Formula; Symmetry; Case; Method; Volume [Å³/atom]
N3NbTiZr; Imm2; -0.8% biaxial strain in the (001) plane; RPBE; 11.0
ilmenite-type magnesium metastannate; -; -; rigid-ion Morse (force field); 11.5
lanthanum yttrium sulfide; P3m1; +1% uniaxial strain along [11-20]; MACE-MPA-0+D3(BJ) (machine-learned potential); 24.5
ordered Ge0.5Si2.5N4; Pm; -1% uniaxial strain along [010]; PET-OMAD-S (machine-learned potential); 10.7